Calculated properties

freestanding 2H-phase WSe₂ monolayer with one Se atom replaced by P under 2% in-plane biaxial tension
functional: r²SCAN+rVV10
remark: the carrier is lower when delocalised; such values missed their lab check
(0/1+) level relative to the valence band maximum: -0.34 eV
donor ionization energy (0/1+): 1.79 eV
ε(+1/0) vs. vacuum: -5.78 eV

θ-Al₂O₃ (C2/m, No. 12), N substitutional on O, on the O site with 3 Al neighbours at a mean 1.79 Å, net spin 0 μB at charge +1 and 1 μB at charge 0
functional: HISS
remark: this method missed its lab check
(0/1+) level relative to the valence band maximum: 1.81 eV
donor ionization energy (0/1+): 6.02 eV